formula	space group	system	functional	remark	result
Mo3GaSe3	P63/m	Al substituting for Ga, 1 in 4	PBEsol+DMFT	-	maximum dynamically screened moment of a d shell in the paramagnetic state 0.059 Bohr magnetons; max. d-shell μ$_{inst}$ 1.714 Bohr magnetons
BaRh$_{2}$Zn	R$\bar{3}$m, rhombohedral	(11$\bar{2}$0) surface plane, d$_{slab}$ = 8.8 Å	r2SCAN	-	specific surface energy 1.14 J/m²
CrGa$_{4}$	R$\bar{3}$m, rhombohedral	$\mathrm{Ti_{Cr}}$ defect, 1 of 5 replaced	r2SCAN+rVV10	-	density of electronic states g(E) within roughly 0.4 eV on either side of the Fermi level 0.359 states/eV per atom
NpCuPO	P4/nmm	(100) surface, 3.7 Å film	HSE06	-	density of electronic states g(E) within roughly 0.2 eV on either side of the Fermi level 0.261 states/eV per atom; spin polarization near E$_{F}$ 55.49 %; maximum spin magnetic moment on a single atom 2.862 Bohr magnetons
Cs$_{4}$RbCuSb$_{2}$	R$\bar{3}$m, rhombohedral	(11$\bar{2}$0) surface plane, d$_{slab}$ = 12.7 Å	HSE12	doubtful: it includes the strain energy of another functional's geometry	specific surface energy 0.18 J/m²
wurtzite GaP	P63mc	Co substituting for Ga, 1 in 18	BEEF-vdW	doubtful	energy of substitution 1.63 eV
BaMgAg	I4/mmm, tetragonal	(1 0 0) surface plane, d$_{slab}$ = 7.1 Å	HSE06	doubtful: it includes the strain energy of another functional's geometry	specific surface energy 0.48 J/m²
Fe3RhPd2	Cmmm	(100) surface, 5.7 Å film	PBEsol	-	net magnetic moment μ 1.84 μB/atom
PdF$_{4}$	-	(100) thin film, slab thickness of about 12 Å	HISS	-	calculated lowest direct band-gap energy E$_{dir}$ 2.309 eV
SnGe3O8	C2	Bi substituting for Ge (site 2 of 2), 1 in 6	r2SCAN	-	calculated widest gap in the density of states around E$_{F}$ 1.545 eV; calculated energy gap between occupied and unoccupied states 0.768 eV
CoCu$_{4}$Al$_{5}$	C2/m, monoclinic	(1 0 0) surface plane, d$_{slab}$ = 5.0 Å	HSE06	-	calculated E$_{g}$ 0.00 eV
Ta3S4	P63/m	(0001) surface, 8.3 Å film	HSE06	doubtful	electron work function 4.14 eV
Hf$_{2}$WTiO$_{8}$	Imm2, orthorhombic	(1 0 0) surface plane, d$_{slab}$ = 10.0 Å	HSE06	-	maximum spin magnetic moment on a single atom 0.927 Bohr magnetons
RbBrF$_{6}$	R$\bar{3}$m, rhombohedral	(11$\bar{2}$0) surface plane, d$_{slab}$ = 11.7 Å	HSE06	-	electron affinity 3.70 eV
NbFeNiGa	I$\bar{4}$m2, tetragonal	-	PET-OMat-S (machine-learned potential)	-	bulk modulus 187 GPa
CaY$_{2}$Se$_{4}$	P2/m, monoclinic	$\mathrm{Te_{Se}}$ defect (5-fold site), 1 of 16 replaced	r2SCAN	-	a 7.068 Å; length of lattice vector b 4.158 Å; lattice parameter c 7.206 Å; avg. dopant–NN distance (5 neighbors) 3.074 Å; atomic volume change ΔΩ/Ω$_{0}$ 1.608 %
Si$_{4}$C$_{3}$Sn	R3m, rhombohedral	neutral $\mathrm{V_{Si}}$ defect (next to 4 C), 32-site supercell	MVS	-	density of electronic states g(E) within roughly 0.4 eV on either side of the Fermi level 0.193 states/eV per atom
CoSeS	P3m1	sheet, 2 layers	HSE06	doubtful	electron work function 5.92 eV
CaO3	-	(010) film, about 9 Å thick	PBEsol	-	calculated E$_{g}$ 2.50 eV
NaLiO$_{2}$	P$\bar{6}$m2, hexagonal	-	optB88-vdW	-	atomic volume 11.0 Å³ per atom
Cd$_{3}$Hg$_{2}$S$_{2}$Te$_{3}$	Cm, monoclinic	(0 1 0) surface plane, d$_{slab}$ = 6.6 Å	HSE06	-	electron affinity 3.84 eV
AlSiS$_{3}$	P$\bar{3}$1m, trigonal	-	r2SCAN	-	m$_{e}$* 0.44 m0
Ga$_{3}$Al$_{5}$As$_{7}$Sb	Cm, monoclinic	neutral $\mathrm{Al_{As}}$ defect (site 6 of 7), 32-site supercell	r2SCAN	doubtful: the moment doesn't fit the electron count, so bands are partly filled on this k-mesh	total magnetization of the cell 1.083 Bohr magnetons; maximum spin magnetic moment on a single atom 0.170 Bohr magnetons
Hf$_{2}$MoRu	P4/mmm, tetragonal	(1 1 0) surface plane, d$_{slab}$ = 9.1 Å	r2SCAN	-	mean nearest-neighbor separation 2.750 Å; film thickness measured between the outermost atomic centers 6.957 Å; min. internuclear distance 2.706 Å